Simulation summary

When 4H-SiC (P63mc) with a substitutional As concentration of 3.0×10²¹/cm³ (6.25% of C lattice sites) (periodic neutral impurity centers of 3m symmetry, hexagonal site with a first shell of 4 Si, pristine r2SCAN lattice vectors, non-SOC calculation) is calculated with HSE06 on r2SCAN geometries (remark: not checked against measurements; another form is close in energy, and other methods may prefer it; its carriers are neither clearly free nor bound; the valence band edge is ill-defined), the computed mean energy of the lowest impurity band in the gap (above the valence band edge) is 0.16 eV, the computed bottom of the lowest impurity band in the gap (above the valence band edge) is -0.70 eV, the computed top of the lowest impurity band in the gap (above the valence band edge) is 0.78 eV, the filling of the lowest impurity band in the gap is 100 %, the share on As of the lowest impurity band in the gap is 29 % and the share on As's neighbors of the lowest impurity band in the gap is 19 %.